Crystal  Symmetry  System  Functional  Remark  Result
hydrogenated amorphous carbon (a-C:H) with 36% H (modelled as C96H54)  -  one HCl molecule, at one cell's lowest site, centred 2.66 Å from the nearest atom of the undisturbed glass, closest contact H to C 1.99 Å  r2SCAN on r2SCAN+rVV10 geometries  not checked against measurements; the glass is a bond-switching model; for the intact gas, which may also react with the glass  solution energy (from the free gas, negative if bound) -0.31 eV
added Ru atom in a-Ru₇₀Ta₃₀  -  optimized from starting points in the largest free-volume pockets, avg. over sites  PBEsol on r2SCAN geometries  not checked against measurements; a learned potential made the glass  solution energy (against bulk Ru) 0.08 eV
Mo₂C  Pbcn  Niᵢ  RPBE on r2SCAN geometries  not checked against measurements  solution energy (against bulk Ni) 3.18 eV
Pd  Fm-3m  C–vacancy complex, C neighboring 5 Pd, incl. vacancy formation, μ_C from CH₄ with H₂ as product  RPBE on rescaled r2SCAN geometries  not checked against measurements; run without spin, though r2SCAN would give the crystal moments; a site further from the vacancy may bind it more  solution energy (without zero-point energy) 2.83 eV; solution energy (with zero-point energy from r2SCAN) 2.28 eV